PBE gives NbScSi2 in Pmn2_1 a bulk modulus of 138 GPa.

PBEsol gives ordered In0.2Ga0.8P in R3m a bulk modulus of 80 GPa.

PBE predicts that ordered SrTe0.5Se0.5 in P4/mmm has a bulk modulus of 37 GPa.

PET-OMat-S (machine-learned potential) predicts that ZnCd2MgTe4 in Cm has a bulk modulus of 36 GPa.

PET-OMat-S (machine-learned potential) predicts that Al4GaInSc6N12 in P-1 has a bulk modulus of 204 GPa.

PBE gives BeSnP2 in I-42d a bulk modulus of 73 GPa.

PBE+D3(BJ) gives CuAuO4F2 in C2 a bulk modulus of 32 GPa.

PBEsol+D3 predicts that Ca2SiCO6 in R32 has a bulk modulus of 79 GPa.

SevenNet-0 (machine-learned potential) gives GaCo3Ti2 in P6_3/mmc a bulk modulus of 187 GPa.

SevenNet-0 (machine-learned potential) gives CoRuSi2 in P2_1 a bulk modulus of 193 GPa.

PET-OMAD-S+D3(BJ) (machine-learned potential) predicts that ordered In0.25Ga0.75Se in P2_1/m has a bulk modulus of 37 GPa.

PET-MAD-S 1.6+D3(BJ) (machine-learned potential) gives MoTiNa2O6 in R3 a bulk modulus of 114 GPa.